DFT results

[HSE06 hybrid DFT] orthorhombic bismuth orthoniobate (BiNbO4) (Pnna): complexity factor of the electrons in HSE06 = 1.6, electron mass in HSE06, in the lightest direction = 0.99 mₑ, electron mass in HSE06, in the heaviest direction = 3.11 mₑ, least vertical distance from the electrons' band to the next, near its edge, in HSE06 = 0.07 eV, assured complexity factor of the electrons in HSE06 = 1.3, assured density-of-states mass of the electrons in HSE06 = 2.04 mₑ
[r²SCAN+rVV10] monoclinic ErCu2ScTe4 (P2/m): bulk modulus = 51 GPa